Within ωB97M-V//PBE0-D3(BJ), the gas-phase reaction PH2(OEt) → PH3 + MeCHO (remark: not checked against measurements) is found to have a reaction enthalpy change, ΔH_rxn (298 K) of 60.9 kJ mol⁻¹, a Gibbs energy change on reaction at 298 K and 1 bar of 13 kJ mol⁻¹, a Gibbs energy change on reaction at 500 K and 1 bar of -20 kJ mol⁻¹ and a Gibbs energy change on reaction at 700 K and 1 bar of -52 kJ mol⁻¹.

The C(O)–V(O) center in beta-Ga2O3 (charge +1, spin 1/2, on the O site with 3 Ga at a mean 1.91 Å and the O site with 4 Ga at a mean 2.01 Å, about Cs symmetry, nucleus: Ga with 4 O at 1.82 to 1.86 Å, 4.47 Å from the atom with the most spin, mean of 2 alike) was studied in HSE06 hybrid DFT (remark: this charge is never the stable one; the isotropic part lacks core polarization), where its smallest-magnitude principal value of the ⁶⁹Ga hyperfine tensor equals 19.6 MHz, its gallium-69 hyperfine parameter along the principal axis of second-strongest coupling equals 19.8 MHz and its ⁶⁹Ga A-tensor eigenvalue of largest magnitude equals 24.5 MHz.

HfCo6Ge6 (space group P6/mmm, #191) (r2SCAN lattice parameters and atomic positions) was studied in DFT (PBEsol), where its ballistic-limit conductance per cross-sectional area, current crossing the (0001) plane equals 0.722 ×10¹⁵ S/m², its ballistic-limit conductance per cross-sectional area, current crossing the (10-10) plane equals 0.288 ×10¹⁵ S/m², its ballistic-limit conductance per cross-sectional area, current crossing the (11-20) plane equals 0.293 ×10¹⁵ S/m² and its ballistic-limit conductance per cross-sectional area, current crossing the (10-11) plane equals 0.434 ×10¹⁵ S/m².

Within rev-vdW-DF2//r2SCAN+rVV10, the reaction 1/2 F2(g) → F(surface) on initially bare AlN(10-10), after adsorbing 6.5 F per nm² (0.93 nm² cell) (remark: not checked against measurements; a rebuilt layer, which a real surface needn't reach) is found to have a coverage-averaged reaction energy, 0 → this coverage of -4.19 eV and an interval-averaged reaction energy (coverage from 4.3/nm² to the current coverage) of -4.52 eV.

The initial uptake of MoO2Cl2 after the inhibitor 3-hexyne (100 Pa; a full layer wherever it stays) on bare C54-TiSi2(001) versus amorphous HfO2 with 6.7 OH per nm² (precursor at 10 Pa) was studied in transition-state theory on optB88-vdW//r2SCAN+rVV10 (no better than guessing on published processes) (remark: r2SCAN+rVV10 missed its lab check on sticking probabilities; first steps on ideal surfaces, not a film's selectivity; one patch of a glass that a learned potential made; the slab has a lower form; this approach missed its lab check on selectivity; uptake on TiSi2(001) may be too high), where its log₁₀(r(TiSi2(001))/r(HfO2)), T = 250 °C equals 0.0 and its log₁₀(r(TiSi2(001))/r(HfO2)), T = 400 °C equals 0.0.

Within r2SCAN meta-GGA, the point defect N(i) in 4H-SiC (4H, q = -1) (remark: such values missed their lab check; the frozen core may make Si's shifts 10 to 20% too large) is found to have an initial-state Si 2p core-level shift ΔEB with respect to the perfect crystal for the atom at 3.3 Å from the defect centre of -0.21 eV and an initial-state Si 2p core-level shift ΔEB with respect to the perfect crystal for the atom at 3.6 Å from the defect centre of -0.62 eV.

the gas-phase reaction Hf(CH3O)(MeCp)2(CH3) + SiH3OH → Hf(OSiH3)(CH3O)(MeCp)(CH3) + MeCpH (second reactant: a molecular model of a lone silanol, in its smallest model; surface modeled: silica; MeCpH: 1-methylcyclopentadiene) was studied in ωB97X-D3(BJ), where its Hf–O internuclear separation for the new bond in the first-listed product equals 1.97 Å, its Mayer bond order between the newly bonded Hf and O atoms in the first product equals 0.94, its net atomic charge of Hf in the first product by Hirshfeld partitioning equals 0.71 e, its r_H–C (new bond in product 2) equals 1.11 Å and its Mayer's bond order for the new hydrogen-carbon bond in the second-listed product equals 0.92.

Within DD-RSH-CAM, the point defect S(O) in Dy2O3 (space group Ia-3, #206) (remark: a further charge may be stable; a charge may not be stable) is found to have a lower end of the stable charge-state range of -2 e.

Within ωB97X-D3(BJ), gaseous AlClI⁻ (singlet, anion of: chloroiodoaluminium) is found to have a harmonic vibrational frequency of mode 1 of 3 (ascending order) of 103 cm⁻¹, a harmonic vibrational frequency of mode 2 of 3 (ascending order) of 247 cm⁻¹ and a harmonic vibrational frequency of mode 3 of 3 (ascending order) of 375 cm⁻¹.

Within harmonic transition-state theory on optB88-vdW//rev-vdW-DF2, CH3CH2C(O)CHCHCHCHCH* dissociation to CH3CH2C(O)CHCHCCHCH* + H* at the (110) surface of molybdenum (remark: the same calculation in rev-vdW-DF2 missed its lab check on barriers) is found to have a log10(k1/s⁻¹), forward step, T = 200 °C of 9.9, a log10(k1/s⁻¹), forward step, T = 300 °C of 10.5, a log10(k1/s⁻¹), forward step, T = 400 °C of 11.0 and a log10(k_rev/s⁻¹) at 300 °C, per site at unit coverages of 5.4.

Within B2GP-PLYP-D3(BJ)//ωB97X-D3(BJ), the Br-loss channel forming TeBr3⁻ in DEA to gaseous TeBr4 (remark: not checked against measurements) is found to have an Eth (thermochemical, 0 K) of -1.95 eV.

the gas-phase reaction AlCl2(StBu) → AlCl2(SH) + Me2C=CH2 was studied in r2SCAN-D4//PBE0-D3(BJ) (remark: not checked against measurements), where its reaction enthalpy change, ΔH_rxn (298 K) equals 70.2 kJ mol⁻¹.

the gas-phase dissociative electron attachment e⁻ + Ti(OMe)4(OH2) → Ti(OMe)3(OH2)⁻ (as loosely held pieces) + OCH3 was studied in PBE0-D3(BJ)//ωB97X-D3(BJ) (remark: not checked against measurements; a ground state's spin is unsure), where its Eth (thermochemical, 0 K) equals 3.75 eV.

Within r2SCAN meta-GGA, a Ga atom (bonded to 4 O; to 5 O without the defect; 3.46 Å from the defect) at interstitial H (charge +1; as a hydroxyl; nearest metals Zn at 2.5 Å, In at 2.5 Å, Zn at 2.7 Å, In at 2.8 Å and Ga at 3.5 Å) in amorphous 3:1:2 indium-gallium-zinc oxide (remark: not checked against measurements; a learned potential made the glass; includes a lasting rearrangement of the glass; without the cell's charged background, about 0.2 eV higher per unit of positive charge; with the core hole its sign may differ) is found to have an initial-state chemical shift of the Ga 1s binding energy from its mean in the defect-free film of -0.24 eV and a ΔEB(Ga 1s, initial state) with respect to the same site in the defect-free cell of 0.09 eV.

Within rev-vdW-DF2, the sublimation of 1/2 In2I6(s) to InI3(g) (molecular crystal, SG P21/c, 2 f.u./primitive cell, hypothetical packing modeled on the Ga analog) (remark: this method missed its lab check on differences between like compounds; the real compound may be bridged, and far less volatile) is found to have a Δ_subE_ZPE of -1.3 kJ mol⁻¹.

dissociation of surface-bound cyclo[CH2CH2CH2CHCH] into cyclo[CH2CH2CHCHCH]* and H* on Mo5Si3(110) terminated by Si was studied in harmonic transition-state theory on RPBE//rev-vdW-DF2, where its log10(k1/s⁻¹), forward step, T = 200 °C equals 2.7, its log10(k1/s⁻¹), forward step, T = 300 °C equals 4.5, its log10(k1/s⁻¹), forward step, T = 400 °C equals 5.8, its log10(k_rev/s⁻¹) at 300 °C, per site at unit coverages equals 8.2 and its log10 γ at 300 °C, γ = reaction probability per gas-surface collision equals -9.4.

Within optB88-vdW//rev-vdW-DF2, Sc(Me-amd) adsorbed on Sc/Si-terminated ScSi(010) (axes c < a < b) (Me-amd: N,N'-dimethylacetamidinate) (remark: the same calculation in rev-vdW-DF2 missed its lab check; the program warned about an electronic state) is found to have a formation energy relative to Sc(s), CH4(g), NH3(g) and H2(g) of 2.15 eV.

a-Rh80Al20 (rapidly cooled from the liquid state) was studied in r2SCAN on PBEsol geometries (remark: one sample is partly crystalline; a learned potential made the glass), where its approximate fraction of the projected DOS at the Fermi energy on Rh atoms equals 100 % and its approximate fraction of the projected DOS at the Fermi energy on Al atoms equals 0.0 %.

The band of the symmetric As-H stretch of AsH2 bonded to Si (mixed with the Si-H stretch of SiH bonded to three Si; one mode per cell) at the reacting site after the step AsH3(g) → AsH2* + H* (at two bonded surface atoms (bare Si and bare Si)) on otherwise H-covered Si(110) (1.3 nm² cell) was studied in DFT (PBEsol) (remark: the product may have lower forms), where its bond length averaged over the stretching bonds equals 1.533 Å.

the gas-phase ion-pair formation e⁻ + MgCl(SMe) → MgCl⁺ + SMe⁻ + e⁻ was studied in B2GP-PLYP-D3(BJ)//ωB97X-D3(BJ) (remark: not checked against measurements), where its Eth (thermochemical, 0 K) equals 9.14 eV.

the gas-phase dissociative electron attachment e⁻ + BCl3(NMe3) → BCl3⁻ + NMe3 was studied in B2GP-PLYP-D3(BJ)//ωB97X-D3(BJ) (remark: not checked against measurements), where its Eth (thermochemical, 0 K) equals 0.87 eV.

The reaction Ru(acac)2(CO)2 → Ru(acac)2(CO)* + CO (Ru(acac)2(CO)2 = bis(acetylacetonato)dicarbonylruthenium) at a full inhibitor layer of acetic acid (bound by AcOH + OH* → C2H3O2* + H2O; 3.4 per nm²), less one molecule per cell, on amorphous SiO2 film surface with an areal OH density of 4.1/nm² (at a gas pressure of 10 Pa, in a 1.45 nm² simulation cell) was studied in transition-state theory on rev-vdW-DF2//r2SCAN+rVV10 (remark: not checked against measurements; one patch of a glass that a learned potential made; the slab has a lower form; with estimated vibrations), where its base-10 logarithm of the unimolecular rate constant from the adsorbed state in s⁻¹ at 250 °C equals -10.2.

Within r2SCAN+rVV10, a surface Ge atom (bonded to 3 Ge, and to N of the adsorbate; 0.7 Å below the adsorbate-free surface's top heavy atom) beside intact adsorbed aniline on bare Ge(100) p(2×2) surface with tilted dimers (surface coverage 0.78 nm⁻²) is found to have a d_min(Ge–Ge) of 2.46 Å, a length of the longest germanium–germanium bond of 2.57 Å and a Ge–N bond length to the adsorbate of 2.16 Å.

the gas-phase dissociation SeBr(NH2) → SeBr + NH2 was studied in B2GP-PLYP-D3(BJ)//ωB97X-D3(BJ) (remark: not checked against measurements), where its BDE at 0 K equals 2.48 eV.